First-principles data

At the optB86b-vdW level, the (101̄0) surface plane of manganese niobium phosphide (MnNbP₂) in P3̄m1 (t_film = 11.5 Å) shows a density of states within about 0.2 eV of the Fermi energy of 0.637 states/eV per atom, a spin polarisation near the Fermi level of -18.79 % and a largest atomic spin magnetic moment of 2.910 μB.

According to r2SCAN, the (0001) surface plane of α-Zr (t_film = 7.8 Å) has a density of states within about 0.2 eV of the Fermi energy of 1.738 states/eV per atom.

At the rev-vdW-DF2 level, TiOBr in Pmmn shows a density of states within about 0.2 eV of the Fermi energy of 0.551 states/eV per atom.

According to optB88-vdW, Ru in Fm-3m has a density of states within about 0.2 eV of the Fermi energy of 1.125 states/eV per atom and an avg. Fermi velocity v_F of 6.696 10⁵ m/s.

At the r2SCAN level, the (112̄0) surface plane of titanium niobium carbide (TiNbC) in P3m1 (t_film = 7.6 Å) shows a density of states within about 0.2 eV of the Fermi energy of 0.718 states/eV per atom.

According to revPBE, the (101̄0) surface plane of δ′-NbN in P6₃/mmc (t_film = 10.3 Å) has a density of states within about 0.2 eV of the Fermi energy of 0.484 states/eV per atom.

At the PBEsol level, the (101̄0) surface plane of manganese palladium telluride (MnPdTe₂) in P3̄m1 (t_film = 14.3 Å) shows a density of states within about 0.2 eV of the Fermi energy of 0.514 states/eV per atom, a spin polarisation near the Fermi level of 16.76 % and a largest atomic spin magnetic moment of 3.806 μB.

According to PBE+D3(BJ), a sheet of ZrTiAs2Br2 in P2/m (2 layers) (remark: doubtful: the k-mesh, or the interpolation on it, may be too coarse) has a density of states within about 0.2 eV of the Fermi energy of 0.357 states/eV per atom.

At the LDA level, the (110) surface plane of ScGa intermetallic in Pm3̄m (t_film = 9.5 Å) shows a density of states within about 0.2 eV of the Fermi energy of 0.831 states/eV per atom.

At the PBE level, the (010) surface plane of W₂GeSi₃ in Amm2 (t_film = 9.2 Å) (remark: doubtful) shows a density of states within about 0.2 eV of the Fermi energy of 0.507 states/eV per atom.

At the PBEsol level, the (111) surface plane of nickel silicide (NiSi₂) in Fm3̄m (t_film = 15.6 Å) shows a density of states within about 0.2 eV of the Fermi energy of 0.319 states/eV per atom.

According to PBE+D3(BJ), an atomically thin sheet of HfSeTe in P3̄m1 (1 ML) has a density of states within about 0.2 eV of the Fermi energy of 0.222 states/eV per atom.